First-principles data

1. trigonal Ca2Zn4S5Se (space group P3m1): DFT-HSE06 theoretical E_gap 2.42 eV